Relaxed structures from a DFT study of these cases:
- an N vacancy with added 2 H near the interface of Al2O3 on Al0.25Ga0.75N(0001)
- an N vacancy near the interface of Al2O3 on Al0.25Ga0.75N(0001)

They can include metastable forms and reference structures, such as a clean host or a free molecule. Learned potentials proposed many of the starting structures, and made any amorphous part.

A periodic cell (Al71Ga56H6N74O79, charge +1), relaxed in r2SCAN:
286
Lattice="11.4785 0 0 -0.4415 11.47 0 -0.3357 -0.4538 23.5157" pbc="T T T"
N 5.592 3.189 0.026
N 2.542 4.003 0.076
N 7.876 5.504 0.079
N 0.813 10.098 0.069
N 0.37 1.686 0.2
N 8.752 2.407 0.168
N 10.974 4.79 0.164
N 4.723 6.303 0.228
N 6.934 8.605 0.19
N 6.549 0.17 0.315
N 1.748 7.085 0.286
N 10.061 7.85 0.328
N 3.954 9.333 0.26
N 9.131 10.942 0.315
Al 5.188 1.46 0.723
Ga 2.191 2.19 0.717
Ga 7.377 3.73 0.705
Ga 10.499 2.998 0.79
Ga 4.324 4.474 0.766
Ga 1.254 5.257 0.823
Ga 9.593 6.014 0.84
Ga 6.559 6.774 0.794
Ga 2.577 10.634 0.763
Ga 10.97 11.343 0.819
Al 8.297 0.723 0.886
Al 3.495 7.584 0.869
Ga 0.372 8.36 0.867
Ga 8.683 9.108 0.899
Al 5.673 9.842 0.866
N 5.184 1.395 2.66
N 2.164 2.169 2.688
N 10.531 2.963 2.727
N 7.413 3.726 2.684
N 4.321 4.489 2.716
N 6.534 6.796 2.741
N 3.405 7.562 2.748
N 5.665 9.887 2.747
N 2.562 10.671 2.717
N 8.253 0.679 2.758
N 1.258 5.299 2.766
N 9.627 6.013 2.78
N 0.406 8.305 2.803
N 8.734 9.09 2.813
N 10.961 11.366 2.758
Al 6.516 0.176 3.334
Al 3.454 0.932 3.332
Ga 5.65 3.198 3.311
Ga 0.384 1.69 3.37
Ga 8.745 2.468 3.362
Ga 2.56 3.966 3.355
Ga 10.966 4.743 3.394
Ga 7.843 5.502 3.369
Ga 4.76 6.282 3.358
Al 1.693 7.041 3.39
Ga 10.079 7.809 3.395
Ga 6.959 8.579 3.412
Ga 3.875 9.368 3.364
Ga 0.825 10.113 3.411
Ga 9.174 10.887 3.401
N 6.54 0.156 5.225
N 3.423 0.89 5.24
N 0.331 1.704 5.325
N 8.796 2.462 5.312
N 5.663 3.222 5.257
N 2.553 3.956 5.302
N 10.938 4.691 5.347
N 7.82 5.537 5.315
N 4.798 6.308 5.313
N 1.672 7.019 5.284
N 10.042 7.828 5.341
N 3.839 9.386 5.315
N 9.182 10.821 5.348
N 6.991 8.549 5.361
N 0.847 10.116 5.358
Ga 8.296 0.666 5.923
Ga 5.205 1.428 5.857
Al 10.517 2.94 5.95
Ga 7.433 3.723 5.916
Ga 4.328 4.496 5.887
Ga 9.615 6.011 5.925
Al 6.534 6.791 5.917
Ga 3.433 7.575 5.926
Ga 0.357 8.312 5.944
Al 8.735 9.069 5.935
Ga 5.635 9.857 5.922
Ga -0.08 -0.103 5.966
Ga 2.123 2.165 5.963
Ga 1.234 5.234 5.959
Al 2.566 10.647 5.954
N 5.245 1.459 7.769
N 4.272 4.479 7.825
N 6.528 6.779 7.807
N 8.739 9.064 7.829
N -0.057 -0.093 7.923
N 8.305 0.68 7.88
N 2.086 2.185 7.941
N 10.509 2.874 7.857
N 7.474 3.688 7.866
N 1.259 5.19 7.935
N 9.624 5.984 7.866
N 3.425 7.615 7.882
N 0.351 8.288 7.892
N 5.57 9.853 7.875
N 2.581 10.647 7.869
Ga 5.66 3.238 8.408
Ga 4.746 6.279 8.416
Ga 6.946 8.59 8.445
Ga 6.516 0.177 8.476
Al 0.341 1.648 8.525
Al 8.763 2.419 8.469
Al 2.582 3.927 8.479
Ga 10.91 4.685 8.503
Ga 7.847 5.503 8.479
Ga 1.676 7.017 8.509
Ga 10.051 7.766 8.499
Al 3.828 9.378 8.485
Ga 0.824 10.07 8.535
Ga 9.191 10.846 8.492
Ga 3.541 0.973 8.605
N 5.621 3.279 10.341
N 4.725 6.243 10.341
N 6.427 0.18 10.437
N 8.771 2.415 10.367
N 2.648 3.887 10.392
N 7.794 5.498 10.437
N 10.002 7.695 10.445
N 6.879 8.654 10.385
N 3.761 9.406 10.394
N 9.17 10.817 10.436
N 0.256 1.613 10.458
N 10.864 4.643 10.48
N 1.674 6.955 10.487
N 0.775 9.917 10.503
Ga 4.971 1.511 10.812
Ga 7.394 3.666 10.925
Ga 1.228 5.121 10.891
Ga 8.238 0.631 11.04
Al 4.374 4.506 10.987
Ga 6.463 6.818 10.957
Ga 3.464 7.546 10.991
Ga 8.694 9.048 11.001
Al 5.531 9.893 10.957
Ga 2.028 2.135 11.068
Al 10.455 2.878 11.054
Ga 0.269 8.131 11.129
Ga -0.548 11.208 11.137
Ga 9.524 5.948 11.171
H 2.463 0.534 11.28
Al 2.392 10.366 11.294
H 8.284 0.511 12.581
O 4.754 4.729 12.742
O 1.138 4.924 12.724
O 6.506 7.249 12.745
O 5.213 9.868 12.675
O 4.547 2.012 12.778
O 7.316 3.27 12.752
O 3.828 7.472 12.81
O 8.979 8.823 12.824
O 1.831 2.355 12.888
O 10.439 2.943 12.899
O -0.356 10.521 12.931
O 9.024 6.021 13.045
O 0.158 7.706 13.023
O 2.505 10.592 13.091
H 6.781 0.045 13.383
Al 8.062 7.515 13.549
Al 5.629 3.266 13.593
Al 8.783 2.859 13.735
Al 0.602 3.473 13.679
Al 5.267 8.335 13.696
Al 4.039 5.997 13.789
Al 0.856 6.278 13.802
Al 4.159 10.895 13.882
Al 10.466 8.986 13.956
O 6.191 0.346 14.095
Al 0.971 10.787 14.095
Al 3.107 2.282 14.157
O 8.782 1.282 14.582
O 2.438 6.091 14.627
O 6.952 8.537 14.72
O -0.229 5.149 14.754
Al 9.385 5.665 14.817
O 4.198 3.578 14.889
O 4.41 9.493 14.943
O 0.584 0.583 15.033
O 3.685 0.724 15.025
O 8.975 3.965 15.045
O 5.033 6.817 14.979
O 9.623 7.544 15.003
O 6.688 2.88 15.093
O 0.633 9.343 15.081
O 9.46 10.173 15.075
Al 10.263 0.418 15.188
O 1.539 2.965 15.171
Al 7.136 1.108 15.368
O 7.515 5.888 15.549
Al 7.979 9.557 15.776
Al 6.48 7.267 16.021
Al 7.455 4.161 16.142
Al 2.495 6.469 16.34
Al 0.756 1.921 16.45
O 7.282 11.028 16.354
O 10.433 1.495 16.574
Al 4.302 3.913 16.627
Al -0.078 5.11 16.556
Al 4.105 9.128 16.593
Al 4.319 0.842 16.687
O 0.77 6.651 16.702
O 2.663 8.171 16.656
Al 0.917 8.765 16.745
O 9.766 5.765 16.835
O 6.058 1.204 16.864
Al 9.559 7.543 16.947
O 7.93 8.224 16.961
O 5.914 4.431 17.249
O 3.183 5.171 17.301
O 5.337 8.001 17.266
O 10.696 8.836 17.325
O 3.812 2.387 17.384
O 0.206 3.575 17.351
O 3.928 10.686 17.43
O 8.516 3.755 17.62
O 1.543 1.153 17.826
Al 9.571 2.38 17.802
Al 7.13 0.255 17.862
O 1.506 9.672 18.323
O 8.498 1.104 18.491
Al 9.069 5.276 18.576
O 9.655 7.122 18.887
Al 1.548 -0.151 18.995
Al 5.073 7.601 18.973
Al 10.281 9.276 19
Al 5.932 4.588 19.068
O 5.919 10.739 19.101
Al 3.469 2.316 19.153
Al 0.333 3.42 19.228
O 8.681 10.078 19.209
O -0.625 10.973 19.191
O 10.575 2.142 19.267
O 2.18 3.596 19.299
O 10.727 4.896 19.283
Al 2.913 5.28 19.255
O 4.657 5.922 19.284
O 1.638 6.568 19.32
O 3.737 8.724 19.32
Al 4.111 10.55 19.309
O 3.424 0.513 19.482
Al 9.855 0.454 19.508
Al 1.924 8.364 19.547
O 4.969 3.198 19.643
O 7.555 5.132 19.595
Al -0.232 6.6 19.711
Al 7.124 9.628 19.736
O 6.506 8.037 19.821
O 0.082 8.42 19.981
O 1.606 -0.384 20.987
O 9.339 0.583 21.244
O 0.514 3.548 21.164
O 3.048 5.093 21.177
O 3.996 10.522 21.221
O 6.766 1.98 21.259
O 3.394 2.219 21.312
O 10.759 6.234 21.435
O 2.035 8.557 21.363
Al 3.168 0.364 21.549
Al 5.322 2.887 21.513
O 8.969 3.782 21.465
O 5.824 4.725 21.475
O 7.245 9.712 21.501
Al 7.617 5.077 21.554
O 8.018 6.868 21.614
O 4.833 7.564 21.601
O 10.017 9.212 21.625
Al 0.473 9.521 21.647
Al 2.22 3.589 21.701
Al 8.376 2.058 21.803
Al 10.607 4.441 21.811
Al 6.631 8.02 21.771
Al 4.478 5.831 21.89
Al 3.661 8.905 21.917
Al 9.628 7.47 22.022
Al 8.766 10.438 22.009
H 0.015 1.209 22.694
H 6.249 -0.309 22.806
H 1.394 6.658 22.78
N 3.167 0.45 23.51

A periodic cell (Al71Ga56H6N74O79, net moment 1 μB), relaxed in r2SCAN:
286
Lattice="11.4785 0 0 -0.4415 11.47 0 -0.3357 -0.4538 23.5157" pbc="T T T"
N 3.491 0.885 0.016
N 5.576 3.178 0.038
N 8.723 2.399 0.149
N 2.527 3.999 0.123
N 10.947 4.797 0.113
N 7.842 5.496 0.067
N 0.799 10.089 0.061
N 0.356 1.682 0.194
N 4.71 6.291 0.202
N 6.92 8.592 0.185
N 6.537 0.163 0.313
N 1.735 7.081 0.278
N 10.039 7.844 0.33
N 3.947 9.329 0.254
N 9.112 10.919 0.329
Al 5.175 1.457 0.724
Ga 2.181 2.179 0.722
Ga 10.476 3.007 0.745
Ga 7.35 3.72 0.684
Ga 4.321 4.465 0.764
Ga 1.218 5.254 0.805
Ga 9.57 6 0.811
Ga 6.538 6.763 0.781
Al 3.486 7.572 0.846
Ga 2.564 10.622 0.758
Ga 10.956 11.338 0.803
Al 8.285 0.72 0.877
Ga 0.355 8.351 0.852
Ga 8.665 9.091 0.902
Al 5.665 9.835 0.856
N 5.178 1.39 2.668
N 2.157 2.166 2.697
N 10.521 2.968 2.7
N 7.403 3.726 2.681
N 4.317 4.489 2.722
N 6.525 6.795 2.736
N 3.401 7.556 2.733
N 5.665 9.887 2.741
N 2.557 10.665 2.719
N 10.955 11.368 2.745
N 8.248 0.681 2.754
N 1.243 5.302 2.758
N 9.616 6.011 2.764
N 0.399 8.303 2.793
N 8.728 9.087 2.817
Al 6.513 0.176 3.328
Al 3.449 0.929 3.329
Ga 0.369 1.695 3.348
Ga 8.74 2.474 3.346
Ga 5.644 3.195 3.308
Ga 2.552 3.974 3.34
Ga 3.875 9.36 3.344
Ga 10.955 4.744 3.378
Ga 7.836 5.5 3.356
Ga 4.755 6.279 3.353
Al 1.687 7.042 3.377
Ga 10.075 7.804 3.382
Ga 6.956 8.575 3.405
Ga 0.814 10.112 3.394
Ga 9.171 10.888 3.388
N 6.546 0.163 5.224
N 3.422 0.892 5.245
N 0.323 1.716 5.307
N 8.796 2.475 5.304
N 5.658 3.217 5.263
N 2.554 3.972 5.294
N 10.94 4.703 5.339
N 7.823 5.54 5.31
N 4.804 6.305 5.312
N 1.675 7.031 5.277
N 10.05 7.834 5.334
N 3.855 9.38 5.295
N 0.842 10.123 5.34
N 9.192 10.83 5.34
N 7.001 8.553 5.355
Ga 8.308 0.675 5.911
Ga 5.208 1.424 5.861
Ga 2.11 2.185 5.935
Al 10.517 2.955 5.94
Ga 7.426 3.729 5.911
Ga 4.329 4.495 5.892
Ga 9.618 6.022 5.918
Al 6.541 6.798 5.909
Ga 3.442 7.575 5.916
Ga 0.361 8.326 5.941
Al 8.748 9.079 5.927
Ga 5.647 9.86 5.912
Al 2.57 10.627 5.915
Ga -0.071 -0.087 5.96
Ga 1.235 5.248 5.953
N 5.24 1.437 7.795
N 10.514 2.905 7.848
N 4.28 4.472 7.84
N 6.545 6.794 7.797
N 8.77 9.088 7.823
N 2.598 10.598 7.817
N -0.026 -0.057 7.92
N 8.333 0.7 7.864
N 2.071 2.216 7.915
N 7.454 3.697 7.866
N 1.269 5.216 7.934
N 9.632 6.011 7.862
N 3.452 7.612 7.869
N 0.369 8.32 7.894
N 5.606 9.864 7.863
Al 8.767 2.446 8.45
Ga 5.647 3.212 8.432
Ga 4.771 6.279 8.413
Ga 6.98 8.603 8.441
Ga 6.56 0.178 8.481
Ga 3.476 0.935 8.473
Al 0.339 1.688 8.544
Al 2.581 3.945 8.491
Ga 10.919 4.715 8.5
Ga 7.855 5.515 8.466
Ga 1.696 7.048 8.503
Ga 10.077 7.79 8.506
Al 3.876 9.368 8.477
Ga 0.849 10.103 8.546
Ga 9.228 10.871 8.489
N 8.769 2.475 10.332
N 4.776 6.229 10.332
N 6.607 0.164 10.431
N 5.594 3.208 10.379
N 2.634 3.944 10.415
N 7.816 5.518 10.418
N 6.953 8.667 10.376
N 3.873 9.37 10.374
N 9.271 10.852 10.433
N 0.22 1.703 10.486
N 10.875 4.704 10.472
N 1.704 7.026 10.479
N 10.078 7.753 10.456
N 0.904 10.055 10.521
Ga 7.4 3.7 10.916
Ga 1.226 5.211 10.893
Ga 8.372 0.669 11.046
Al 10.42 2.957 11.05
Al 4.377 4.512 10.998
Ga 6.507 6.84 10.962
Ga 3.516 7.551 10.975
Ga 8.76 9.096 10.998
Al 5.623 9.899 10.985
H 2.623 0.889 11.144
Ga 5.271 1.435 11.082
Ga 0.351 8.255 11.147
Ga -0.029 -0.178 11.191
Ga 1.923 2.292 11.178
Ga 9.543 6.006 11.176
Al 2.592 10.487 11.258
H 4.32 0.172 11.359
H 8.428 0.714 12.581
O 4.744 4.779 12.743
O 1.132 5.05 12.721
O 6.608 7.31 12.73
O 5.364 9.866 12.73
O 4.675 2.098 12.85
O 7.314 3.35 12.752
O 3.872 7.457 12.787
O 9.067 8.959 12.826
O 10.372 3.022 12.877
O 9.014 6.101 13.012
O 2.556 10.646 13.043
O -0.246 10.747 13.002
O 1.792 2.536 13.072
O 0.231 7.907 13.055
Al 5.668 3.415 13.635
Al 8.164 7.638 13.559
Al 0.445 3.658 13.722
Al 5.335 8.25 13.7
Al 8.741 2.85 13.751
Al 3.971 6.009 13.823
Al 0.824 6.413 13.801
Al 4.198 10.683 13.828
Al 3.27 2.239 14.009
Al 10.568 9.213 13.953
Al 1.127 11.163 14.234
O 8.656 1.283 14.632
O -0.367 5.345 14.606
O 2.387 6.186 14.673
O 5.507 0.409 14.796
Al 9.322 5.696 14.809
O 6.969 8.539 14.756
O 4.111 3.622 14.854
O 5.102 6.746 14.927
O 4.285 9.278 14.884
O 3.043 0.77 15.021
O 9.601 7.591 14.996
O 0.406 0.804 15.085
O 6.649 2.924 15.096
O 9.01 3.945 15.064
O 9.452 10.197 15.122
O 0.716 9.656 15.151
Al 10.136 0.451 15.275
Al 7.009 1.089 15.433
O 0.825 3.374 15.444
O 7.52 5.845 15.534
Al 7.984 9.54 15.85
Al 6.502 7.224 16.021
Al 7.48 4.137 16.194
Al 4.468 0.774 16.345
Al -0.129 4.748 16.367
Al 2.337 6.368 16.441
O 7.235 11.007 16.407
Al 0.528 1.934 16.569
Al 4.334 3.896 16.601
Al 4.026 9.032 16.569
O 2.502 8.116 16.744
O 10.278 1.289 16.798
O 9.737 5.69 16.831
Al 0.972 9.122 16.795
O 0.716 6.166 16.891
Al 9.64 7.475 16.916
O 6.119 1.339 17.031
O 7.977 8.167 16.989
O 3.8 2.297 17.137
O 5.917 4.441 17.245
O 5.301 7.94 17.231
O 3.249 5.139 17.314
O 10.79 8.785 17.317
O 3.925 10.672 17.288
O -0.235 3.415 17.581
O 8.465 3.709 17.682
Al 7.134 0.294 17.93
O 1.488 1.333 18.007
Al 9.583 2.391 17.971
O 1.557 9.817 18.378
Al 9.065 5.253 18.573
O 8.456 1.109 18.66
Al 3.259 2.246 18.821
O 9.713 7.118 18.877
Al 5.057 7.582 18.953
Al 10.257 9.209 18.992
Al 1.501 -0.075 19.113
Al 5.879 4.551 19.07
O 5.877 10.707 19.085
O 2.091 3.597 19.222
O 8.66 10.024 19.209
Al 4.061 10.576 19.211
O -0.651 10.925 19.195
Al 2.909 5.228 19.257
O 4.635 5.922 19.326
O 3.731 8.734 19.26
Al 0.261 3.356 19.352
O 1.673 6.568 19.367
O 3.385 0.535 19.472
O 10.528 2.061 19.5
O 4.779 3.192 19.537
O 10.628 4.844 19.519
Al 1.934 8.371 19.532
Al 9.821 0.388 19.566
O 7.516 5.131 19.586
Al -0.192 6.578 19.703
Al 7.086 9.61 19.725
O 6.488 8.011 19.808
O 0.109 8.433 19.961
O 1.57 -0.339 21.027
O 6.702 1.989 21.22
O 0.532 3.516 21.229
O 3.025 5.043 21.183
O 3.971 10.532 21.189
O 9.274 0.522 21.294
O 2.04 8.591 21.35
O 3.393 2.205 21.433
Al 5.216 2.849 21.424
O 5.782 4.675 21.424
O 8.92 3.766 21.475
Al 7.579 5.047 21.52
O 10.815 6.293 21.469
O 7.214 9.68 21.497
Al 3.172 0.379 21.552
O 8.011 6.844 21.608
O 4.812 7.561 21.597
O 10.004 9.195 21.618
Al 0.463 9.518 21.63
Al 10.58 4.466 21.711
Al 8.322 2.036 21.768
Al 2.226 3.554 21.757
Al 4.457 5.813 21.848
Al 6.616 7.991 21.755
Al 3.662 8.924 21.906
Al 9.62 7.459 22.02
Al 8.73 10.392 22.028
H 0.016 1.206 22.688
H 6.231 -0.308 22.803
H 1.364 6.648 22.772

A periodic cell (Al71Ga56H6N74O79, charge -3), relaxed in r2SCAN:
286
Lattice="11.4785 0 0 -0.4415 11.47 0 -0.3357 -0.4538 23.5157" pbc="T T T"
N 5.581 3.181 0.002
N 7.846 5.501 0.038
N 0.799 10.096 0.034
N 8.723 2.402 0.125
N 2.528 4.003 0.107
N 10.952 4.807 0.092
N 0.36 1.689 0.166
N 4.717 6.297 0.165
N 1.744 7.085 0.248
N 6.924 8.599 0.161
N 3.954 9.337 0.232
N 6.541 0.168 0.29
N 10.043 7.852 0.307
N 9.112 10.927 0.308
Al 5.18 1.461 0.708
Ga 2.183 2.18 0.714
Ga 10.48 3.012 0.73
Ga 7.354 3.725 0.675
Ga 4.325 4.47 0.745
Ga 2.565 10.627 0.745
Ga 1.223 5.261 0.796
Ga 9.575 6.006 0.801
Ga 6.541 6.766 0.765
Al 3.493 7.574 0.821
Ga 0.362 8.353 0.833
Al 5.672 9.839 0.84
Ga 10.958 11.347 0.786
Al 8.287 0.726 0.865
Ga 8.67 9.095 0.891
N 5.185 1.383 2.645
N 8.252 0.678 2.736
N 2.165 2.16 2.682
N 10.526 2.965 2.679
N 7.407 3.721 2.661
N 4.325 4.482 2.697
N 1.248 5.3 2.742
N 9.619 6.007 2.749
N 6.531 6.789 2.716
N 3.408 7.545 2.704
N 5.677 9.881 2.717
N 2.563 10.659 2.698
N 10.957 11.365 2.723
N 0.406 8.294 2.77
N 8.736 9.082 2.801
Al 6.519 0.168 3.317
Al 3.457 0.921 3.316
Ga 0.374 1.691 3.339
Ga 8.746 2.472 3.341
Ga 5.649 3.189 3.302
Ga 2.561 3.97 3.332
Ga 4.762 6.268 3.347
Ga 3.886 9.347 3.321
Ga 10.96 4.738 3.374
Ga 7.841 5.491 3.355
Al 1.696 7.037 3.366
Ga 10.082 7.796 3.379
Ga 6.965 8.565 3.396
Ga 0.814 10.105 3.374
Ga 9.177 10.883 3.382
N 6.56 0.14 5.205
N 3.431 0.87 5.227
N 0.328 1.703 5.293
N 8.805 2.461 5.296
N 5.668 3.194 5.252
N 2.569 3.961 5.281
N 10.95 4.688 5.333
N 7.83 5.517 5.307
N 4.818 6.282 5.303
N 1.687 7.018 5.262
N 10.06 7.816 5.328
N 7.016 8.528 5.343
N 3.873 9.35 5.261
N 0.844 10.104 5.311
N 9.204 10.809 5.329
Ga 8.32 0.657 5.904
Ga 5.223 1.4 5.857
Ga 2.116 2.176 5.918
Al 10.525 2.94 5.939
Ga 7.428 3.705 5.925
Ga 4.344 4.47 5.905
Ga 9.625 6.003 5.925
Al 6.551 6.775 5.91
Ga 3.456 7.552 5.913
Ga 0.372 8.311 5.941
Al 8.759 9.06 5.925
Ga 5.659 9.835 5.904
Al 2.579 10.586 5.871
Ga -0.058 -0.102 5.955
Ga 1.248 5.235 5.953
N 2.611 10.524 7.742
N 8.351 0.677 7.846
N 5.237 1.385 7.782
N 10.525 2.885 7.846
N 6.558 6.758 7.794
N 8.785 9.066 7.817
N 5.622 9.822 7.845
N -0.002 -0.07 7.915
N 2.085 2.198 7.899
N 7.447 3.654 7.882
N 4.296 4.431 7.853
N 1.285 5.198 7.933
N 9.637 5.987 7.871
N 3.471 7.579 7.863
N 0.382 8.305 7.895
Ga 3.453 0.861 8.348
Al 8.778 2.415 8.449
Ga 4.784 6.244 8.424
Ga 6.996 8.566 8.441
Ga 6.578 0.139 8.484
Al 0.359 1.676 8.545
Ga 5.636 3.137 8.495
Al 2.594 3.925 8.505
Ga 10.936 4.697 8.504
Ga 7.858 5.475 8.482
Ga 1.715 7.034 8.51
Ga 10.094 7.77 8.514
Al 3.895 9.334 8.474
Ga 0.883 10.089 8.548
Ga 9.247 10.852 8.482
H 3.641 0.597 9.897
N 8.793 2.436 10.331
N 4.789 6.195 10.339
N 6.678 0.066 10.394
N 5.559 3.068 10.441
N 2.642 3.952 10.431
N 7.826 5.45 10.437
N 6.994 8.592 10.376
N 3.915 9.352 10.377
N 9.321 10.823 10.423
N 0.255 1.705 10.49
N 10.894 4.689 10.478
N 1.724 7.039 10.484
N 10.121 7.742 10.469
N 1.001 10.11 10.526
Ga 7.367 3.606 10.896
Ga 1.241 5.228 10.895
Ga 8.39 0.621 11.028
Al 10.436 2.945 11.041
Al 4.41 4.459 11.008
Ga 6.521 6.78 10.977
Ga 3.538 7.534 11.01
Ga 8.789 9.072 10.981
Al 5.673 9.844 10.968
Ga 0.408 8.305 11.143
Ga 0.021 -0.177 11.165
Ga 1.939 2.318 11.23
Ga 9.554 5.986 11.176
Al 2.739 10.65 11.242
Ga 5.123 1.134 11.276
H 2.738 1.009 11.486
H 8.504 0.691 12.566
O 4.839 4.809 12.729
O 1.107 5.13 12.733
O 5.426 9.748 12.717
O 7.351 3.321 12.763
O 3.845 7.343 12.83
O 6.606 7.253 12.751
O 9.057 8.975 12.829
O 10.378 3.055 12.88
O 9.021 6.115 13.031
O -0.238 10.786 12.999
O 4.591 2.23 13.068
O 1.739 2.651 13.117
O 0.223 7.976 13.081
O 2.572 10.67 13.074
Al 5.723 3.46 13.583
Al 8.153 7.65 13.55
Al 8.779 2.868 13.733
Al 0.418 3.742 13.732
Al 5.288 8.161 13.693
Al 4.267 10.672 13.719
Al 0.809 6.484 13.812
Al 3.94 5.863 13.929
Al 10.568 9.276 13.917
Al 3.19 2.438 14.112
Al 1.59 -0.238 14.218
O 8.615 1.328 14.648
O -0.379 5.389 14.634
O 2.325 6.261 14.731
O 5.485 0.383 14.788
Al 9.3 5.719 14.818
O 6.96 8.526 14.762
O 4.278 9.279 14.843
O 3.92 3.991 14.886
O 0.365 0.858 15.048
O 5.079 6.725 14.97
O 9.582 7.607 15.019
O 2.97 0.93 15.085
O 6.53 2.987 15.137
O 8.974 3.96 15.064
O 9.438 10.223 15.107
O 0.726 9.75 15.174
Al 10.108 0.479 15.262
Al 6.96 1.118 15.414
O 0.812 3.425 15.46
O 7.511 5.865 15.558
Al 7.972 9.547 15.83
Al 6.484 7.238 16.026
Al 7.445 4.165 16.204
Al 4.426 0.811 16.3
Al -0.145 4.778 16.385
O 7.224 11.02 16.385
Al 0.515 1.956 16.539
Al 2.285 6.421 16.484
Al 4.009 9.061 16.523
Al 4.319 4.028 16.615
O 10.267 1.297 16.795
O 9.716 5.71 16.842
O 2.473 8.166 16.766
Al 0.965 9.2 16.801
Al 9.63 7.504 16.913
O 6.092 1.344 17.018
O 0.684 6.173 16.986
O 7.968 8.201 17.005
O 3.82 2.395 17.098
O 5.283 7.981 17.226
O 5.907 4.519 17.284
O 10.789 8.816 17.314
O 3.897 10.701 17.254
O 3.236 5.236 17.377
O -0.268 3.425 17.573
O 8.444 3.722 17.679
Al 7.123 0.304 17.901
O 1.484 1.364 17.978
Al 9.57 2.408 17.958
O 1.557 9.868 18.387
O 8.44 1.123 18.64
Al 9.057 5.272 18.567
Al 3.269 2.291 18.782
O 9.712 7.153 18.875
Al 5.045 7.614 18.944
Al 10.25 9.228 18.99
Al 1.495 -0.028 19.107
Al 5.875 4.588 19.112
O 5.865 10.718 19.056
O 2.081 3.624 19.194
O 8.653 10.05 19.189
Al 4.043 10.606 19.174
O -0.657 10.951 19.181
Al 0.252 3.373 19.336
Al 2.9 5.261 19.269
O 3.724 8.765 19.25
O 3.386 0.579 19.432
O 4.633 5.961 19.368
O 1.68 6.603 19.393
Al 9.807 0.404 19.546
O 10.515 2.077 19.488
O 4.77 3.218 19.529
O 10.626 4.867 19.498
Al 1.934 8.408 19.524
O 7.526 5.159 19.587
Al -0.186 6.6 19.679
Al 7.079 9.628 19.701
O 6.489 8.028 19.785
O 0.113 8.46 19.944
O 1.57 -0.305 21.006
O 6.708 2.01 21.182
O 0.532 3.533 21.204
O 3.021 5.049 21.174
O 3.966 10.563 21.156
O 9.263 0.532 21.27
O 2.043 8.631 21.334
O 3.39 2.22 21.417
Al 5.217 2.854 21.423
O 5.789 4.687 21.386
O 10.819 6.31 21.444
Al 3.172 0.401 21.547
O 8.927 3.778 21.453
Al 7.59 5.063 21.522
O 7.206 9.7 21.472
O 8.014 6.864 21.587
O 4.813 7.588 21.575
O 9.996 9.213 21.583
Al 0.462 9.545 21.617
Al 10.584 4.484 21.703
Al 6.617 8.008 21.742
Al 8.323 2.05 21.753
Al 2.222 3.562 21.753
Al 4.462 5.833 21.814
Al 3.668 8.955 21.889
Al 9.624 7.474 22.003
Al 8.725 10.406 22.012
H 0.024 1.211 22.659
H 1.368 6.646 22.742
H 6.237 -0.302 22.78
N 3.163 0.435 23.509
